Computed values

Calculations on dissolved In in Ni2Si (space group Pnma) (rich limits set by the pure elements or spontaneous vacancies, ignoring other compounds) with RPBE on r2SCAN geometries (remark: the same calculation in r2SCAN missed its lab check) yield an equilibrium activation energy for diffusion by the Ni vacancy mechanism, relative to its most stable site (Ni-rich limit) of 4.65 eV and an equilibrium activation energy Q for diffusion via Ni vacancies in the Si-rich limit, measured from its lowest-energy site of 1.57 eV.